Calculated properties

AgSn$_2$Sb$_3$ (Cc), 121Sb nuclear gamma resonance (NGR) spectrum | r2SCAN+rVV10 | mean IS (vs. InSb) -0.72 mm/s
KCaP (P4/nmm) | r2SCAN+rVV10 | m$_e$* 0.34 mₑ
YIn$_4$I$_7$ (C2/m) | r2SCAN+rVV10 | principal component of the electric field gradient at the yttrium site 3.44 ×10²¹ V/m² | η$_Q$(Y) 0.35
CrMoF$_5$ (P2$_1$/c) | r2SCAN+U | dE_g/dP -78.5 meV/GPa | calculated dE_g/d ln V 2.45 eV | calculated slope of the minimum direct gap vs. ln(V/V$_0$) 2.47 eV | logarithmic volume derivative of the magnetic moment 0.06 | bulk modulus B 31.2 GPa
MnSO$_4$ (P-1) | r2SCAN+U | formation energy per atom -1.8 eV per atom; vs measured: MnSO4 (Cmcm): formation enthalpy = -1064 kJ/mol (298 K)
CaPdO$_3$ (Pnma) | r²SCAN | energy above the hull (EAH) 41 meV per atom | energy of cohesion 4.59 eV per atom | density ρ 5.65 g/cm3
Ag$_3$Sc$_3$SnSe$_8$ (R-3m) | r²SCAN | N_4d(E$_F$) of Ag in states/(eV·Ag atom) 0.020 | N_3d(E$_F$) of Sc in states/(eV·Sc atom) 0.012 | N_5s(E$_F$) of Sn in states/(eV·Sn atom) 0.023 | N_5p(E$_F$) of Sn in states/(eV·Sn atom) 0.001 | N_4p(E$_F$) of Se in states/(eV·Se atom) 0.038
ErCu₃Fe₄O₁₂ (Im3̄) | r2SCAN+U | formation energy per atom -1.6 eV per atom
Ca$_2$Pd$_3$AuAs$_4$ (P-4m2) | r²SCAN | V/N 20 A^3/atom
In$_4$As$_3$S (I-42m) | r2SCAN+rVV10 | C11 67.5 GPa | C12 46.6 GPa | C13 45.7 GPa | C33 66.1 GPa | C44 13.2 GPa | C66 13.6 GPa
ZrCoSi3 (Cmmm) | r²SCAN | Re(ε) at 633 nm 9.3 | Im(ε) at 633 nm 20
Ba2Ni5Ge3 (Ibam) | r²SCAN | electron occupation of the 4p subshell per germanium atom 3.4 | Ge 4p-band center vs. E$_F$ (occupied states) -3.29 eV